DFT results

Ca1 P1 Ru2 Si1 (I4mm, No. 107) by DFT-HSE06 → calculated energy band gap 0.00 eV
F4 La2 Se2 Sr1 (I4/mmm, No. 139) by PBEsol+D3(BJ) → volume 18.1 A^3/atom
Ba1 Cu2 P4 (I4/mmm, No. 139) by rMS-RPBEl → heat of formation -0.41 eV atom⁻¹
Rh1 Te2 Ti6 (P-62m, No. 189) by DFT-r2SCAN → ρ_calc 6.676 g/cm^3, mean NN distance 2.677 Å, lattice constant a 7.292 Å, cell parameter along the c axis 3.485 Å, Rh-site bond length averaged over the 6 nearest neighbours 2.510 Å
Hf1 S1 Se3 W1 (P3m1, No. 156) by DFT (LDA) → calculated energy band gap 0.00 eV
MgLaPt2Al2 (P-3m1) by DFT-PBEsol (remark: without LO-TO splitting) → ω_max(Γ) 339 cm-1
bct Si (I4/mmm, No. 139), [001] axis strained uniaxially by +1.5% by DFT (LDA) → elastic strain energy 2.414 meV per atom, uniaxial stress σ (positive in tension) 2.448 GPa
ordered SrAgSi0.5Ge0.5 (P4mm, No. 99) by DFT-r2SCAN → phonon-induced electrical resistivity parallel to the basal plane at room temperature 27.55 μΩ cm, e-ph resistivity at room temperature (I ∥ c) 170.5 μΩ cm, dimensionless electron–phonon coupling λel-ph 0.395, average distance an electron travels between collisions at room temperature 5.101 nm